## Hf3Mo2Pd (space group P4/mmm)
r2SCAN meta-GGA results
formation energy: -0.29 eV/atom

## Ga3InBSb5 (space group R3m, rhombohedral)
HSE06 hybrid DFT results
formation energy: 0.01 eV/atom

## ZnInCd3 (space group Cm)
PET-OMAD-S (machine-learned potential) results
formation energy: 0.09 eV/atom

## Sn2GeSiO8 (space group Cmmm, orthorhombic)
rMS-RPBEl results
remark: doubtful: it includes the strain energy of another functional's geometry
formation energy: -1.64 eV/atom